[r2SCAN on HSE06 geometries] HfZrO4 [Pc], W on Hf's site, polar orthorhombic phase, Hf and Zr in alternate (001) planes, charge -2, spin 1, about C1 symmetry (remark: this charge is never the stable one): net unpaired spin on all hafnium atoms combined = 0.05 electrons, net unpaired spin on all oxygen atoms combined = 0.42 electrons, net unpaired spin on all tungsten atoms combined = 1.53 electrons, net unpaired spin on all zirconium atoms combined = -0.01 electrons
[PBE0-D3(BJ)/SMD//B3LYP-D4] breaking of the Si-Ge bond in a cluster model of SiGe, SiH2(GeH3)-GeH3, on reaction with HF in the aqueous phase, 1 explicit waters beyond the reactants, c(etchant) = 1 mol/L, associative (remark: this method missed its lab check; no saddle was found, so a constrained structure stands in for it; in ωB97M-V/SMD it lies below a neighboring minimum, so is no barrier from that side): Gibbs energy of activation for TS1 measured from the separated reactants (Si-F formation and H transfer, 25 °C) = 129.5 kJ/mol
[r²SCAN] indium zinc oxide (amorphous, 1 In per 2 Zn), Zn atom (bonded to 4 O at 1.92 to 2.04 Å) (the higher in coupling of 2 such), undefected host, quenched structure no. 7 (remark: such values missed their lab check; a learned potential made the glass): ⁶⁷Zn quadrupolar coupling constant C_Q = 15.3 MHz, quadrupolar asymmetry parameter η_Q = 0.33
[HSE06] Ge DB (Ge_2Si back-bonded) near SiO2/relaxed Si0.25Ge0.75(001), 0.5 Å into the Si0.25Ge0.75 from interface 2, total charge 0, reaction: Ge• + HCl → Ge-Cl + H (remark: one path at one site in one model; a route with other bond changes is lower; not checked against measurements): forward activation energy = 1.31 eV, activation energy for the reverse reaction, E_a,r = 0.11 eV
[HSE06] As dangling bond (backed by three Ga) with added OH near the interface of HfO2 on GaAs(110), GaAs side of interface 2, the lower (110) face of GaAs against HfO2, 1.1 Å in (remark: one site in one model; the passivant doesn't stay bonded at the defect; the defect moves or rebonds away from this site; its depth differs with its charge): net spin magnetic moment in charge state -1 = 1 Bohr magnetons, largest atomic Hirshfeld spin population, on As, charge state -1 = 0.63 Bohr magnetons
[r2SCAN+rVV10] ordered AlSb0.5As0.5 [P-4m2], Ni substitutional on Al (Ni_Al), alloy with an ordered atomic arrangement: number of unpaired electrons in the 0 charge state = 1, number of unpaired electrons in the -1 charge state = 2, local magnetic moment on the Ni atom in charge state 0, within its PAW sphere = 0.85 Bohr magnetons, local magnetic moment on the Ni atom in charge state -1, within its PAW sphere = 1.11 Bohr magnetons
[PBEsol ΔSCF on HSE06 geometries] β-Ga2O3(-201) capped with amorphous Al2O3, O atom (bonded to 2 Al at 1.83 to 1.85 Å and 1 Ga at 2.02 Å; 4.4 Å from the defect's centre; 1.0 Å into the amorphous Al2O3 from the interface) at an O vacancy (charge +2; 0.8 Å into the β-Ga2O3 from the interface) in a stack (remark: atoms' shifts narrowly missed their lab check; one small model of the interface; the glass has partly ordered; includes a wider rearrangement of the stack): defect-induced shift in the O 1s binding energy of the same atom = 1.06 eV, initial-state part of the defect-induced O 1s BE shift (same atom, with vs. without the defect) = 1.15 eV, O 1s ΔBE, final-state part (with defect minus without, same atom) = -0.09 eV
[RPBE//rev-vdW-DF2] surface reaction MoO2Br2_ads → MoO2Br_ads + Br_ads on Mo(110) with 14.3 × 10¹⁴ cm⁻² of preadsorbed Al, supercell area of 1.12 nm² (remark: an adsorbed state may be short-lived; it may split as it lands): barrier height from the adsorbed reactant to the transition state = 0.22 eV